{"formula": "individual Ti atom on the (111) surface of Ir", "xc": "r2SCAN+rVV10", "remark": "this method missed its lab check on metal adatoms", "adsorption energy relative to the free atom (negative = bound) [eV]": -6.432}
{"formula": "amorphous porous organosilicate (SiCOH) with a 2:3 molar ratio of methyl groups to silicon (Si₂₇C₁₈O₄₅H₅₄ structural model)", "case": "reaction Si-CH3 + HF → Si-F + CH4 of one molecule with one Si-CH3 bond, one representative site, d(Si–C) = 1.84 Å, attacked Si bound to 3 O + 1 C, leaving C to 3 H + 1 Si, ∠Si–C–X = 110°, 111°, 112°", "xc": "r2SCAN+rVV10", "remark": "this method missed its lab check on reaction energies; the glass is a bond-switching model", "E(reacted glass) + E(gas-phase by-product) − E(pristine glass) − E(gas-phase reactant) [eV]": -1.58}
{"formula": "bare Mo(110) slab", "case": "surface Mo atom (bonded to 10 Mo, and to 3 C of the adsorbate; 0.1 Å above the adsorbate-free surface's top heavy atom) beside the adsorbed product of the step RuCp2 → Ru(C5H5)* + C5H5*, at a coverage of 0.89/nm²", "xc": "r2SCAN on r2SCAN+rVV10 geometries", "remark": "the product may have lower forms", "Q_Bader of Mo (ground state) [e]": 0.27, "Bader charge of Mo with the core hole (hole charge included) [e]": -0.18}
{"formula": "pristine InAs(110) surface", "case": "reaction Hf(NMe2)4 → Hf(NMe2)3* + NMe2* (dissociative adsorption), slab model with a 1.57 nm² lateral cell", "xc": "r2SCAN+rVV10", "zero-point energy correction to the adsorption energy before reaction [eV]": 0.01}
{"formula": "the reaction CH3Cl* → CH3* + Cl* on Al/Ir-terminated IrAl(110)", "xc": "harmonic transition-state theory on RPBE//rev-vdW-DF2", "common logarithm of the rate constant of the back reaction in s⁻¹ per site, at 300 °C and unit coverages": -1.8, "log₁₀ of the surface reaction probability per collision from the gas phase at 300 °C": -10.4}
{"formula": "the gas-phase dissociation BCl(NEtMe)⁺ → B(NEtMe) + Cl⁺", "xc": "ωB97M-V//ωB97X-D3(BJ)", "remark": "not checked against measurements", "reaction energy for dissociation at 0 K [eV]": 10.52}
{"formula": "isolated system of one neutral lithium atom and one neutral sulfur atom", "case": "lowest electronic state found, head-on collision, vs. center-of-mass energy", "xc": "scalar-relativistic Hartree-Fock", "remark": "not checked against measurements", "internuclear separation at closest approach for E = 1 eV [Å]": 1.525, "internuclear separation at closest approach for E = 3 eV [Å]": 1.401, "internuclear separation at closest approach for E = 10 eV [Å]": 1.165, "internuclear separation at closest approach for E = 30 eV [Å]": 0.864, "internuclear separation at closest approach for E = 100 eV [Å]": 0.589, "internuclear separation at closest approach for E = 300 eV [Å]": 0.3999}
{"formula": "hexagonal niobium mononitride (NbN)", "sg": "P6̄m2", "case": "Al interstitial migration", "xc": "r2SCAN", "remark": "not checked against measurements", "barrier to migration parallel to the (001) plane [eV]": 3.13, "upper bound on the barrier to 3D long-range migration, Em [eV]": 4.01, "solution energy at the highest saddle point, relative to bulk Al [eV]": 10.83}
{"formula": "pristine TiN(100)", "case": "N atom (in C9H24HfN3; bonded to 2 C and Hf, and to Ti of the surface; one of 2 alike) of the adsorbed product of the step Hf(NEtMe)4 → Hf(NEtMe)3* + NEtMe*, at a coverage of 0.86/nm²", "xc": "PBEsol ΔSCF on r2SCAN+rVV10 geometries", "remark": "its lab check passed, but had no case like this; the product may have lower forms; the hole is probably overscreened in this small cell", "N 1s core-level binding energy (CLBE, Fermi-level reference, aligned to one measured peak) [eV]": 399.40, "N 1s chemical shift referenced to the substrate's own N 1s line [eV]": 1.96}
{"formula": "reaction OSiO* → SiO* + O* on Ru/Si-terminated CsCl-type RuSi(110)", "xc": "harmonic transition-state theory on RPBE//rev-vdW-DF2", "remark": "the surface itself rearranges; a pose that displaces a surface atom is lower", "log10 of the forward rate constant in s⁻¹ at 200 °C": -1.0, "log10 of the forward rate constant in s⁻¹ at 300 °C": 1.4, "log10 of the forward rate constant in s⁻¹ at 400 °C": 3.2}
{"formula": "a 4-atom Ti cluster on bare MgO(100)", "case": "unreacted with the surface", "xc": "HSE06+D3(BJ)//r2SCAN+rVV10", "remark": "the same calculation in r2SCAN+rVV10 missed its lab check", "energy of the heaped or upright form less the flat-lying form [eV]": 1.12}
{"formula": "F_i defect in amorphous In-Ga-Zn oxide, cation ratio In:Ga:Zn = 1:2:1", "case": "charge -1, as a fluoride ion, with F bonded to Ga at 1.97 Å, Zn at 2.11 Å, In at 2.45 Å", "xc": "r2SCAN", "remark": "a learned potential made the glass", "harmonic frequency of the defect's highest localized mode with the host clamped [cm^-1]": 386, "QTAIM charge of that F atom [e]": -0.79}
{"formula": "gas-phase dissociative ionization e⁻ + Ru(acac)(cod) → Ru(acac) + cod⁺ + 2 e⁻", "case": "acac: acetylacetonato, cod: 1,5-cyclooctadiene", "xc": "r2SCAN-D4//ωB97X-D3(BJ)", "remark": "not checked against measurements; a ground state's spin is unsure", "thermochemical threshold at 0 K [eV]": 12.45}
{"formula": "the reaction CF2O* → CF2* + O* on Co(0001)", "xc": "harmonic transition-state theory on RPBE//rev-vdW-DF2", "common logarithm of the rate constant of the back reaction in s⁻¹ per site, at 300 °C and unit coverages": 5.0, "log₁₀ of the surface reaction probability per collision from the gas phase at 300 °C": -13.3}
{"formula": "the reaction PF2* → PF* + F* on Si-terminated Mo3Si(110)", "xc": "r2SCAN+rVV10//rev-vdW-DF2", "remark": "the same calculation in rev-vdW-DF2 missed its lab check", "ETS − EIS, with the adsorbed reactant as initial state [eV]": 0.37}
{"formula": "an extra Rh atom in amorphous Ru50Ta50", "case": "relaxed from the largest voids, mean over sites", "xc": "r2SCAN", "remark": "this method missed its lab check; a learned potential made the glass; other atoms move most in some hops; single hops understate the barrier to diffusion", "min Em (single hop) [eV]": 1.01}